Calculated properties

Crystal; Space group; Case; Method; Isotropic ¹³C hyperfine coupling a [MHz]; Axial ¹³C hyperfine coupling b (A∥ = a + 2b) [MHz]; Net spin on the atom (in its Voronoi cell) [electrons]
4H-carborundum; P63mc, No. 186; Si_C–Si_C, 4H polytype, charge +1, spin 1/2, on the hexagonal site of C and the hexagonal site of C, about Cs symmetry, nucleus: C with 4 Si at 1.81 to 1.92 Å, 3.21 Å from the atom with the most spin; PBEsol on HSE06 geometries; 0.19; 2.72; 0.023